Computed values

At the r2SCAN meta-GGA level, TaN (WC-type), (11$\bar{2}$1) twin boundary, Cu on Ta site (one solute per 0.66 nm² of GB, occupying the most loosely packed Ta site) (remark: not checked against measurements) shows a bulk-to-segregation-site energy difference for the solute, substitutional in bulk TaN as reference (negative = exothermic segregation) of -1.50 eV.
At the HSE06 hybrid DFT level, Ge on Al's site next to interstitial H in wurtzite AlN (space group P63mc) (charge -1, spin 1/2, about Cs symmetry, nucleus: Al with 4 N at 1.87 to 1.90 Å, 6.23 Å from the atom with the most spin, mean of 2 alike) (remark: this charge is never the stable one; rough, as it's sensitive to the k-mesh; the isotropic part lacks core polarization) shows a smallest-magnitude principal value of the ²⁷Al hyperfine tensor of 7.27 MHz, an aluminum-27 A-tensor principal value ranked second by magnitude of 7.34 MHz and a largest-magnitude principal value of the ²⁷Al hyperfine tensor of 7.71 MHz.
According to r²SCAN+rVV10 on r²SCAN geometries, a single interstitial Rh atom in a-CaMgSi$_{2}$O$_{6}$ (charge q = 0, average of all cells) (remark: not checked against measurements; a learned potential made the glass; a lower path may be missing) has an activation barrier for moving 10 Å from the ground-state site of 1.96 eV.
According to r²SCAN + T-matrix and Boltzmann transport, Sr on Zn's site in ZnInGaO4 (space group R3m) (ordered model, neutral, 1e20 defects/cm³, averaged over directions) (remark: this method missed its lab check; the real, disordered material conducts heat much less well) has a phononic thermal conductivity k$_{ph}$ at 200 K of 23.5 W/m-K, a phononic thermal conductivity k$_{ph}$ at 400 K of 11.9 W/m-K and a phononic thermal conductivity k$_{ph}$ at 600 K of 8.07 W/m-K.
At the optB88-vdW//rev-vdW-DF2 level, the reaction of adsorbed Si$_{3}$H$_{8}$ with adsorbed fluorine to form adsorbed SiH$_{3}$SiH$_{2}$SiH$_{2}$ and adsorbed HF on Mo/Si-terminated tetragonal MoSi$_{2}$(110) (remark: the same calculation in rev-vdW-DF2 missed its lab check; an adsorbate has partly split) shows a ΔE‡ from the separately adsorbed reactants of 1.27 eV.
According to ωB97M-V/SMD//B3LYP-D4, OH⁻ attack on the Si-O bond of Si(OH)$_{3}$-OH in water (no added explicit waters, c(etchant) = 1 mol dm⁻³, via an associative pathway) (remark: this method missed its lab check; with so few waters the barrier may be far off) has a gas-phase electronic energy component of the Gibbs free energy of activation at 25 °C of 23.2 kJ/mol, a continuum solvation contribution to ΔG‡ at 25 °C of 24.4 kJ/mol, a ZPE contribution to ΔG‡ at 25 °C of 1.4 kJ/mol, a ΔH$_{therm}$ contribution to ΔG‡(25 °C) of -4.1 kJ/mol and an activation entropy term −TΔS‡ at 25 °C of 10.0 kJ/mol.
According to harmonic transition-state theory on rev-vdW-DF2, Ru(acac)3* -> Ru(CH$_{3}$C(O)CHC(CH$_{2}$)O)(acac)2* + H* on Ru(0001), B precoverage 23.9 per nm² (1.59 nm² cell, acac: acetylacetonate) (remark: this method missed its lab check on clean surfaces' barriers; the surface itself rearranges; the layer rearranges into a lower form than its reference; the search may have missed a lower arrangement of the layer; may be too fast, as any rise to the separated fragments isn't counted) has a log10(k$_{f}$/s⁻¹) at 200 °C of 1.6, a log10(k$_{f}$/s⁻¹) at 300 °C of 3.6, a log10(k$_{f}$/s⁻¹) at 400 °C of 5.0 and a log10 of the reactive sticking coefficient at 300 °C of -2.3.
According to PBEsol ΔSCF on r²SCAN+rVV10 geometries, a surface Hf atom (bonded to 6 O, and to N of the adsorbate; 0.8 Å below the adsorbate-free surface's top heavy atom) beside the adsorbed product of the step SiH2(NEt2)2 → SiH2(NEt2)* + NEt2* on clean monoclinic HfO$_{2}$($\bar{1}$11) surface (adsorbed at an areal density of 0.76/nm²) (remark: its lab check passed, but had no case like this; its calibration, in a metal, may not carry over; the product may have lower forms; less sure for a transition metal in a compound) has a Hf 4f7/2 binding energy (referenced to the vacuum level of the adsorbate-free surface, calibrated to one measured line) of 20.90 eV.
According to r2SCAN meta-GGA, a pair of Mn atoms, each substituting for Cu, in tetragonal copper dialuminide (CuAl$_{2}$) (space group I4/mcm) (θ-type cell of 96 sites, r = 4.84 Å (site-to-site 4.79 Å), 1 common host neighbour, ↑↓ moments) (remark: not checked against measurements; the functionals find different magnetic states) has an energy of another magnetic state above this one, with parallel moments of 0.043 eV.
According to HSE06 hybrid DFT, substitutional fluorine on the oxygen site paired with substitutional zinc on the aluminum site in alpha-aluminum(III) oxide (minimum-energy configuration at every charge state) (remark: its two charges lie on unlike sites or axes; not checked against measurements) has a (0/2-) defect level above the top of the valence band of 7.53 eV, a pressure derivative of the (0/-2) level position above the valence-band maximum of 19 meV/GPa and a rate of change with pressure of E$_{C}$ − E$_{T}$ for the (0/-2) level of 32 meV/GPa.
At the r2SCAN meta-GGA level, substitutional palladium in diamond cubic elemental silicon (remark: may be far off, from a poor partition) shows a Q$_{Bader}$(Pd), q = +2 of -0.82 e and a Q$_{Bader}$(Pd), q = +1 of -0.91 e.
According to PBE0-D3(BJ) on r²SCAN+rVV10 geometries, one NH3 molecule in amorphous TiSi2O6 (at one cell's bottleneck, in a ring of 1 Ti, 7 Si and 8 O atoms, centred 1.71 Å from the nearest atom of the undisturbed glass, closest contact H to O 1.98 Å) (remark: not checked against measurements; a learned potential made the glass; a lower path may be missing) has an overall permeation barrier along the optimal minimum-energy path (MEP) through the glass, referenced to the isolated gas species of 0.73 eV and a migration barrier from the lowest-energy site to the highest saddle point on the most favorable path through the glass of 2.44 eV.
At the r2SCAN meta-GGA level, Ga vacancy (V_Ga) near the heterojunction of pseudomorphic Al$_{0.25}$Ga$_{0.75}$N with GaN(0001) (1.0 Å from interface 2 into the Al$_{0.25}$Ga$_{0.75}$N facing the N-polar (000$\bar{1}$) face of GaN, bonded to 4 N) (remark: one site in one model; a metastable level in HSE06; the defect moves or rebonds away from this site; not converged with the cell's size; the same calculation in HSE06 missed its lab check) shows a (+3/+2) charge transition level above the VBM of GaN of 0.41 eV.
According to HSE06-D3(BJ)//r²SCAN+rVV10, the reaction Co(PEt3)* + 2 Cl* → CoCl2(PEt3)(g) at the added Co atom (originally bonded to 4 Cl) on CoCl$_{2}$(10$\bar{1}$4) slab with one more CoCl$_{2}$ unit (1.49 nm² surface cell) (remark: not checked against measurements; another spin state is close in energy) has an etch product desorption energy of 2.16 eV.
At the LAK on r²SCAN geometries level, GaP (F-43m) with Se on 3.12% of the P sites (7.7×10²⁰ cm⁻³) (periodic array of neutral dopants, at the undoped r2SCAN lattice, no spin-orbit coupling) (remark: the same calculation in HSE06 missed its lab check; the sampled k-points may miss some valleys) shows a Fermi level position with respect to the valence band edge (E$_{F}$ − E$_{v}$) of 2.462 eV, an optical effective mass of electrons m*$_{opt}$ of 0.443 mₑ and an unscreened plasma frequency of 1.55 eV.
According to BEEF-vdW on rescaled rev-vdW-DF2 geometries, an adsorbed H atom on NiAl(100) with Al termination (1.5 H/nm², most stable site) (remark: the same calculation in rev-vdW-DF2 missed its lab check on pure metals; the clean slab may be magnetic) has a ΔE_H = E(H*) − E(*) − ½ E(H$_{2}$, gas) of -0.49 eV.
At the LAK + defect scattering theory level, an added Ru atom in orthorhombic Ru$_{2}$Si (space group Pnma) (having replaced one Si by kick-out, that Si pushed off its site) (remark: not checked against measurements; less reliable, as a host atom has left its site; may depend on the cell's size) shows a direction-averaged residual resistivity per atomic percent in the dilute limit of 117 μΩ cm per at.%.
According to r2SCAN meta-GGA, a Zn atom (bonded to 4 O at 1.95 to 2.00 Å) in a-GaZnO (Ga:Zn = 1:5) (quenched sample no. 3, free of defects) (remark: such values missed their lab check; a learned potential made the glass) has a C_Q (e²qQ/h) of ⁶⁷Zn of -18.7 MHz and an electric field gradient asymmetry parameter of 0.42.
According to r2SCAN meta-GGA, an O atom (bonded to 2 In and 1 Ga; to 2 In, 1 Ga and 1 Zn without the defect; 1.78 Å from the defect) at interstitial H (charge -1; as a hydroxyl; nearest metals Zn at 2.4 Å, Ga at 2.6 Å, In at 2.7 Å, In at 2.8 Å and Ga at 3.0 Å) in a-InGaZnO (In:Ga:Zn = 2:3:1) (remark: such values missed their lab check; a learned potential made the glass; it may ionize in a larger cell; metals trap two of the electrons, and in HSE06 such forms are almost never as stable as charge +1) has a ¹⁷O C_Q of 3.92 MHz and an electric field gradient asymmetry parameter of 0.65.
According to r²SCAN on HSE06 geometries, substitutional zinc in cubic carbon (C) (space group Fd$\bar{3}$m) (charge 0, spin 1, about C2v symmetry, nucleus: C with 4 C at 1.53 to 1.55 Å, 4.53 Å from the atom with the most spin, mean of 4 alike) (remark: in a test radical the isotropic part was over 25% off the all-electron value) has an A$_{iso}$(¹³C) of 6.12 MHz and a b(¹³C) (where A∥ = a + 2b) of 1.24 MHz.
At the LC-ωPBE-D3(BJ)/SMD//B3LYP-D4 level, the aqueous reaction between the NH$_{2}$O⁻ anion and Si(SiH$_{3}$)(OH)$_{2}$-H (a cluster analogue of silicon) that breaks the Si–H bond (3 extra explicit H2O, [etchant] = 1 M, associative pathway) (remark: this method missed its lab check; a lower path may exist) shows a largest free energy barrier at 25 °C measured from the reactants or any preceding minimum of 71.3 kJ/mol and a log10 of the Eyring rate constant per bond (s⁻¹) at 25 °C and 1 M etchant of 0.3.
At the ωB97X-D3(BJ) level, the reactant-complex minimum on the gas-phase potential energy surface for the oxidative addition CuCl + HBr → CuHBrCl (singlet spin state) shows a d(Br–H) for the bond broken by the reaction of 1.43 Å, a Br-H Mayer bond order (bond broken by the reaction) of 0.95, a Cu–Br separation for the bond created by the reaction of 2.34 Å, a Mayer bond index of the Cu-Br bond that the reaction creates of 0.52, a Cu–H separation for the bond created by the reaction of 2.88 Å and a Mayer bond index of the Cu-H bond that the reaction creates of 0.00.
According to PBEsol ΔSCF on HSE06 geometries, a Hf atom (bonded to 6 O at 2.00 to 2.20 Å; 3.0 Å from the defect's centre; 0.5 Å into the amorphous HfO2 from the interface) at an O vacancy with added N (charge +5; 0.4 Å into the amorphous In2O3 from the interface) in a stack of HfO$_{2}$ on In$_{2}$O$_{3}$ (both amorphous) (remark: atoms' shifts narrowly missed their lab check; one small model of the interface; includes a wider rearrangement of the stack; an unsure alignment; atoms move off their sites; the passivant doesn't stay bonded at the defect; a lower structure may be missing; the frozen core made Hf's shifts 21% too large in test molecules) has a Hf 4f core-level shift (CLS) referenced to the same atom in the defect-free cell of 0.10 eV, a Hf 4f binding-energy shift excluding final-state screening, vs. the same atom with no defect of 0.11 eV and a final-state relaxation contribution to the Hf 4f BE shift vs. the same atom with no defect of -0.01 eV.
According to r²SCAN on HSE06 geometries, substitutional zinc on the gallium site paired with substitutional zinc on the gallium site in wurtzite gallium mononitride (space group P6$_{3}$mc) (charge -1, spin 1/2, about Cs symmetry, nucleus: Ga with 4 N at 1.92 to 1.95 Å, 3.7 Å from the atom with the most spin, mean of 2 alike) (remark: the isotropic part lacks core polarization; in a test radical the isotropic part was over 25% off the all-electron value) has an isotropic hf interaction constant a of ⁶⁹Ga of -21.9 MHz and a ⁶⁹Ga anisotropic hyperfine parameter b (A∥ = a + 2b) of 0.42 MHz.
According to rev-vdW-DF2 on r²SCAN+rVV10 geometries, the reaction As-As + HCl → As-Cl + H-As of one molecule with one As-As bond in amorphous As$_{2}$Se$_{3}$ network (representative site, As–As bond 2.48 Å, attacked As bound to 2 Se and 1 As, leaving As bound to 2 Se and 1 As at 97° and 102° to the bond) (remark: barely checked against measurements; a learned potential made the glass; probably about 0.2 eV too low, to judge by coupled cluster on molecules; the attacked bond doesn't fully break) has an energy of the activated complex relative to the free gas and the bare glass of 0.97 eV and an activation energy relative to the molecule's lowest-energy state next to the bond of 1.18 eV.
According to r2SCAN meta-GGA, rhombohedral gallium sesquioxide (Ga$_{2}$O$_{3}$) (space group R$\bar{3}$c) (corundum phase, under uniaxial tensile stress in the [0001] direction) has a Ga-O bond length (most elongated bond of this type) under a tensile strain of 0% of 2.076 Å, a Ga-O bond length (most elongated bond of this type) under a tensile strain of 1% of 2.080 Å, a Ga-O bond length (most elongated bond of this type) under a tensile strain of 2.5% of 2.086 Å, a Ga-O bond length (most elongated bond of this type) under a tensile strain of 5% of 2.097 Å, a Ga-O bond length (most elongated bond of this type) under a tensile strain of 7.5% of 2.112 Å and a Ga-O bond length (most elongated bond of this type) under a tensile strain of 10% of 2.129 Å.
According to r²SCAN with half a core hole, an O atom (neighbours Zn at 1.98 Å (which has 4 O), In at 2.08 Å (5 O), In at 2.15 Å (6 O)) in a-InZnO (In:Zn = 5:1) (undefected host, quenched structure no. 3, broadening width 1 eV, energies corrected to reproduce the experimental peak in ZnO) (remark: not checked against measurements; a learned potential made the glass) has an O K-edge absorption cross section at the 1st of 3 peaks of 0.97 Mb, an O K-edge absorption cross section at the 2nd of 3 peaks of 0.92 Mb and a σ$_{peak}$ (O K-edge XAS, peak 3 of 3) of 0.46 Mb.
At the detailed balance with unit sticking on optB88-vdW//rev-vdW-DF2 level, adsorbed cyclic CH$_{2}$CH$_{2}$CH$_{2}$CH$_{2}$CHCH on the Ti$_{5}$Si$_{3}$(0001) surface exposing both Si and Ti (remark: the same calculation in rev-vdW-DF2 missed its lab check on binding energies; the program warned about an electronic state) shows a desorption rate constant at 200 °C, log10(k/s⁻¹) of -0.5, a desorption rate constant at 300 °C, log10(k/s⁻¹) of 2.7 and a desorption rate constant at 400 °C, log10(k/s⁻¹) of 5.0.
According to r²SCAN+rVV10, Zr-doped layered hexagonal AlN with charge-compensating cation vacancies (Zr on 6.25%, vacancies on 2.08% of cation sites), layers held flat (on a wurtzite-phase (0001) template at +3% epitaxial strain, single quasirandom Al$_{44}$Zr$_{3}$N$_{48}$ supercell) has a V per cation of 19.53 Å3, a c/a axial ratio of 1.322 and a σ$_{∥}$ (mean in-plane stress, tensile positive) of -11.3 GPa.
According to HSE06 hybrid DFT, a Si vacancy near the interface of HfO2/SiO2 on Si(110) (2.8 Å into the Si from interface 1, the upper (110) face of Si against SiO2, at a site bonded to 4 Si) (remark: one site in one model; one charge is only metastable; includes a wider rearrangement of the stack; this method missed its lab check; includes rebonding) has a vertical CTL (+1 → 0) referenced to the Si VBM of 0.67 eV, a relaxation energy after the vertical transition from charge +1 to 0 of 0.98 eV and a total mass-weighted displacement, +1/0 of 20.4 amu^½ Å.
At the r²SCAN on HSE06 geometries level, Ir on Ti's site in rutile TiO2 (space group P42/mnm) (charge +2, spin 3/2, about D2h symmetry, nucleus: Ti with 6 O at 1.93 to 2.06 Å, 3.63 Å from the atom with the most spin, mean of 4 alike) (remark: hardly checked against measurements for such a metal; in a test radical the isotropic part was over 25% off the all-electron value) shows a ⁴⁷Ti isotropic hyperfine coupling constant of -0.64 MHz and an axial component of the ⁴⁷Ti hyperfine tensor, (A∥ − a$_{iso}$)/2 of -0.16 MHz.
At the RPBE//rev-vdW-DF2 level, the reaction Ti(N(CH3)2)Cl2* → Ti(N(CH3)2)Cl* + Cl* on Si/Ti-terminated C54-TiSi2(131) (axes a < b < c) shows an E$_{a}$ from the adsorbed reactant of 0.79 eV.